Crystal; Symmetry; System; Method; Result
(11-20) Ti2CoNi2Si4 surface; P3m1; film 5.8 angstroms in thickness; PBEsol+DMFT; "highest long-lived on-site d-electron moment in the paramagnetic (PM) phase 0.241 μ_B; largest instantaneous d-shell magnetic moment 1.638 μ_B; quasi-particle mass in units of the bare band mass 1.182"
Ta2CrFe; Pm-3m; -; PBEsol+DMFT; "highest long-lived on-site d-electron moment in the paramagnetic (PM) phase 0.423 μ_B; largest instantaneous d-shell magnetic moment 1.845 μ_B; quasi-particle mass in units of the bare band mass 1.381"
anti-CdI2-type Ti2O; P-3m1; N substituting for O, 11.1% N; PBEsol+DMFT; "highest long-lived on-site d-electron moment in the paramagnetic (PM) phase 0.072 μ_B; largest instantaneous d-shell magnetic moment 1.577 μ_B"
Rb3CrF6; Fm-3m; -; PBEsol+DMFT; "highest long-lived on-site d-electron moment in the paramagnetic (PM) phase 2.921 μ_B; largest instantaneous d-shell magnetic moment 3.006 μ_B"
Fe2Co; I4/mmm; neutral Fe vacancy, 27-atom cell; PBEsol+DMFT; "highest long-lived on-site d-electron moment in the paramagnetic (PM) phase 2.353 μ_B; largest instantaneous d-shell magnetic moment 2.666 μ_B"
(100) Sn2MnTe4 surface; C2/m; film 20.3 angstroms in thickness; PBEsol+DMFT; "highest long-lived on-site d-electron moment in the paramagnetic (PM) phase 3.759 μ_B; largest instantaneous d-shell magnetic moment 3.875 μ_B"
(101) Ba3Ti2O6 surface; I4/mmm; film 7.8 angstroms in thickness; PBEsol+DMFT; "highest long-lived on-site d-electron moment in the paramagnetic (PM) phase 0.895 μ_B; largest instantaneous d-shell magnetic moment 1.381 μ_B"
Ti2CAs; P6_3/mmc; Al substituting for As (AlAs), with 25% aluminum; PBEsol+DMFT; "highest long-lived on-site d-electron moment in the paramagnetic (PM) phase 0.103 μ_B; largest instantaneous d-shell magnetic moment 1.564 μ_B"
TaPt2Si3; -; film, in (010) orientation,, ca. 9 Å thick, in the ordered crystal's own setting, outermost Ta sites occupied by V; PBEsol+DMFT; "highest long-lived on-site d-electron moment in the paramagnetic (PM) phase 0.841 μ_B; largest instantaneous d-shell magnetic moment 2.024 μ_B; quasi-particle mass in units of the bare band mass 1.717"
(010) IrNi5 surface; Amm2; film 3.8 angstroms in thickness; PBEsol+DMFT; "highest long-lived on-site d-electron moment in the paramagnetic (PM) phase 0.717 μ_B; largest instantaneous d-shell magnetic moment 1.060 μ_B; quasi-particle mass in units of the bare band mass 2.525"
AgCuFe2O4; P-6m2; Au substituting for Ag (AuAg), substituted fraction x = 1/4; PBEsol+DMFT; "highest long-lived on-site d-electron moment in the paramagnetic (PM) phase 4.735 μ_B; largest instantaneous d-shell magnetic moment 4.760 μ_B"
MgTi2O5 (magnesium dititanate); C2/c; -; PBEsol+DMFT; "highest long-lived on-site d-electron moment in the paramagnetic (PM) phase 0.028 μ_B; largest instantaneous d-shell magnetic moment 1.167 μ_B"
MoAl3Cu2; Imm2; -; PBEsol+DMFT; "highest long-lived on-site d-electron moment in the paramagnetic (PM) phase 0.180 μ_B; largest instantaneous d-shell magnetic moment 1.734 μ_B; quasi-particle mass in units of the bare band mass 1.109"
LaV6Sn6; P6/mmm; -; PBEsol+DMFT; "highest long-lived on-site d-electron moment in the paramagnetic (PM) phase 0.329 μ_B; largest instantaneous d-shell magnetic moment 1.980 μ_B"
AlB2-type yttrium disilicide; -; Ti substituting for Si (TiSi), substituted fraction x = 1/24; PBEsol+DMFT; "highest long-lived on-site d-electron moment in the paramagnetic (PM) phase 0.420 μ_B; largest instantaneous d-shell magnetic moment 1.722 μ_B"
stannite copper zinc tin sulphide; -; Co substituting for Cu (CoCu), substituted fraction x = 1/8; PBEsol+DMFT; "highest long-lived on-site d-electron moment in the paramagnetic (PM) phase 1.899 μ_B; largest instantaneous d-shell magnetic moment 1.979 μ_B"